Calculated properties

Q: What does hybrid DFT (HSE06) give for a neutral vacant Sr site (site 1 of 3) in ordered Sr0.75Ca0.25FeO3 [Amm2] (40-atom cell)?
A: The density of states N(E) averaged over approximately EF ± 0.4 eV is 0.102 states/eV per atom, the spin polarization around the Fermi energy is 51.37 % and the maximum spin magnetic moment on a single atom is 3.500 μB.

Task: estimate the DFT-PBEsol result for strontium platinum gallium arsenide (Sr2Pt4Ga3As) [C222] (remark: doubtful: the cells may differ in a second way, such as a distortion that only some of them made, so their differences needn't come from the stated change).
Answer: density of states N(E) averaged over approximately EF ± 0.4 eV 0.397 states/eV per atom

Q: What does HISS give for a neutral interstitial B atom in intermetallic RuRhAl12 [Amm2] (28-atom cell)?
A: The density of states N(E) averaged over approximately EF ± 0.4 eV is 0.241 states/eV per atom.

Task: estimate the optB88-vdW result for TaSn3SSe7 [Pm].
Answer: density of states N(E) averaged over approximately EF ± 0.4 eV 0.238 states/eV per atom